We ran rev-vdW-DF2//r2SCAN+rVV10 on atomic N adsorbed on 4H-SiC(000-1), with one H on each top C atom (coverage 1.02 per nm²) (remark: not checked against measurements; a bond of the surface opens) and found that its adsorbate binding energy Eb (more negative = stronger binding) is -2.37 eV and its E_ads (vs. ½ N₂) is 2.78 eV.
When SiH₃CH₃ on the Si-terminated PtSi(011) surface (axes b < a < c) with a precoverage of 15.8 Si per nm² (1.58 nm² cell) is calculated with RPBE//rev-vdW-DF2 (remark: the same calculation in rev-vdW-DF2 missed its lab check on clean surfaces; the search may have missed a lower arrangement of the layer), the adsorption energy ΔE_ads (exothermic negative) is 0.18 eV and the ΔE_ads relative to the clean surface (positive = weaker adsorption) is 0.01 eV.
We ran rev-vdW-DF2 on CH3 adsorbed on Al/Co-terminated CoAl(110) precovered with 6.6 CO per nm² (0.91 nm² cell) (remark: this method missed its lab check on clean surfaces) and found that its adsorption energy ΔE_ads (exothermic negative) is -1.96 eV and its ΔE_ads relative to the clean surface (positive = weaker adsorption) is 0.34 eV.
When the CH₃NH₂ adsorbate on Pt(111) is calculated with optB88-vdW//rev-vdW-DF2 (remark: the same calculation in rev-vdW-DF2 missed its lab check), the adsorption energy ΔE_ads (exothermic negative) is -1.43 eV and the formation energy (gas-phase references: CH₄, NH₃, H₂) is -0.40 eV.